| Formula | Space group | System | Functional | Remark | Result |
|---|---|---|---|---|---|
| Sb4Se5S | - | two-dimensional structure, uniaxial strain of +0.8% in the sheet plane, transverse to the shortest primitive vector | PBE0@PBE | - | ionization energy 6.3 eV |
| Hf3Zr2N5 | R-3m | +2% uniaxial strain along [1-100] | r2SCAN | - | calculated electronic band gap 0.0 eV |
| Na2Cs3Cl5 | P4/mmm | - | PET-MAD-S 1.6 (machine-learned potential) | - | lowest ω_opt(Γ) (< 0 if imaginary) -75.61 cm^-1 |
| Ti3C2 | R3m | under biaxial strain of +3% in the (0001) plane | PBE | - | atomic volume 13 Å3/atom |
| Ga2B2PSb3 | R3m | - | MACE-MPA-0 (machine-learned potential) | - | formation energy per atom 0.1 eV per atom |
| Ni2SrGe2 | I4/mmm | - | PBEsol | - | DOS within ~0.2 eV of EF 0.635 states/eV per atom; orientationally averaged unscreened plasma frequency 5.124 eV; intraband plasma frequency ωp (E ∥ ab) 5.256 eV; ħω_p,c 4.848 eV; ρ0λ averaged over transport directions 10.12 10⁻¹⁶ Ω m²; ρλ figure of merit for basal-plane transport 9.190 10⁻¹⁶ Ω m² |
| ZrHfCl8 | P2 | - | PBE+D3(BJ) | - | formation energy per atom -2.0 eV per atom |
| CuLiO2 | C2/m | under 10 GPa | PET-OMAD-S+D3(BJ) (machine-learned potential) | - | lowest ω_opt(Γ) (< 0 if imaginary) 222.6 cm^-1 |
| PtZrSSe3 | - | sheet | PBEsol | doubtful | ionization energy 5.4 eV |
| AgCu2Pt | F-43m | at 6 GPa | r2SCAN | - | cell parameter a 6.028 angstrom; density 13.04 g/cm3; average nearest-neighbor distance 2.610 angstrom; average nearest-neighbor distance at the 8-coordinate Pt site 2.610 angstrom |
| Si2N2O | Cmc21 | - | PBE+D3(BJ) | - | hole effective mass (harmonic mean over directions) 2.354 m_0 |
| Pd3AuSn2 | P-3m1 | -2% uniaxial strain along [1-100] | PW91 | - | DOS within ~0.2 eV of EF 0.321 states/eV per atom; energy relative to the unstrained structure 1.683 meV atom⁻¹; axial stress under uniaxial loading (tensile positive) -1.561 GPa |
| LiKHI | P4mm | under biaxial strain of +3% in the (100) plane | PBE+D3(BJ) | - | atomic volume 28 Å3/atom |
| Hf3BC2 | I4/mmm | - | PBE | - | lowest ω_opt(Γ) (< 0 if imaginary) 123.0 cm^-1 |
| B3PAsSb | P3m1 | - | PET-MAD-S 1.6 (machine-learned potential) | - | elastic stiffness constant C44 97.64 GPa; Hill-averaged Poisson ratio 0.180; empirically predicted hardness HV 16.51 GPa; polycrystalline longitudinal sound velocity 7.491 km s⁻¹; isotropic aggregate VS 4.678 km s⁻¹; elastic-constant Debye temperature TD 630.6 K |
| MoWS3Se | P3m1 | +4.5% [1-100]/[11-20] shear strain | PBE+D3(BJ) | - | calculated electronic band gap 0.7 eV |
| NbHfN2 | P-6m2 | - | PBEsol | - | lowest ω_opt(Γ) (< 0 if imaginary) 142.1 cm^-1 |
| Al2Ga3ScN6 | Cm | - | PET-OMAD-S (machine-learned potential) | - | shear modulus (VRH average) 83.98 GPa; VRH-averaged elastic modulus E 217.4 GPa |
| Co3RuSi8 | R-3m | under 8 GPa | LDA | - | DOS within ~0.4 eV of EF 0.325 states/eV per atom |
| Nb2ZrBa3O9 | P-3m1 | - | r2SCAN | - | atomic volume 14 Å3/atom |
| W3V | Cmmm | under biaxial strain of +0.5% in the (001) plane | PET-MAD-S 1.6 (machine-learned potential) | - | energy relative to the unstrained structure 0.957 meV atom⁻¹; average in-plane stress (σxx + σyy)/2 (tensile > 0) 1.999 GPa |
| B3NPAs | Cm | - | GFN1-xTB (tight binding) | - | electron effective mass m* 0.38 m_0 |
| NbVK2O6 | Pm | - | PBEsol | doubtful | hole effective mass (harmonic mean over directions) 1.633 m_0 |
| Ag5NBr2 | R-3m | - | r2SCAN | - | atomic volume 21 Å3/atom |